Computed values

unsupported (210) nanosheet comprising 5 cationic layers of antipolar Pbca-ZrO₂, indexed on a 10.1 × 5.3 × 5.1 Å cell, bare
functional: r²SCAN+rVV10
remark: not checked against measurements
magnitude of the lateral cation–anion polar displacement at the film's mid-thickness: 0.025 Å
magnitude of the out-of-plane cation–anion polar displacement at the film center: 0.006 Å

unsupported (011) nanosheet comprising 5 cationic layers of antipolar Pbca-HfO₂, indexed on a 10.0 × 5.2 × 5.0 Å cell, bare
functional: r²SCAN+rVV10
remark: not checked against measurements; it may have no barrier to the lower form; only metastable
magnitude of the lateral cation–anion polar displacement at the film's mid-thickness: 0.052 Å
magnitude of the out-of-plane cation–anion polar displacement at the film center: 0.000 Å

free-standing TiO₂ in the rutile structure (P42/mnm, (100) slab, thickness = 8 cation layers), bare
functional: r²SCAN+rVV10
remark: not checked against measurements
magnitude of the lateral cation–anion polar displacement at the film's mid-thickness: 0.076 Å
magnitude of the out-of-plane cation–anion polar displacement at the film center: 0.000 Å